Formula	Space group	System	experiment	Theory	Remark	Surface formation energy [J/m^2]
hexagonal molybdenum monophosphide(11-20) surface	-	9.7 Å film	-	SevenNet-0 (machine-learned potential)	-	1.49
L10 PdPt	P4/mmm	(101) surface, 13.5 Å film	-	DFT-PBE	doubtful: it includes the strain energy of another functional's geometry	1.35
CoNiGeSi	P21	(001) surface, 4.5 Å film	-	DFT-PBEsol	-	1.21
Pt (platinum)	-	(111) face, 9.2 Å film	Pt (Fm-3m): mean surface energy 2.28 J/m² (solid at melting point)	DFT-PBE	-	1.45
orthorhombic nickel monogermanide(001) surface	Pnma	11.7 Å film	-	DFT-PBEsol	doubtful: it includes the strain energy of another functional's geometry	1.78
NbSiC2(10-10) surface	P6_3mc	8.2 Å film	-	DFT (LDA)	-	1.80
AgSbSeTe(11-20) surface	P3m1	6.4 Å film	-	MACE-MPA-0 (machine-learned potential)	-	0.19
TiPdSi2(010) surface	P2_1/m	3.5 Å film	-	DFT-PBEsol	-	1.56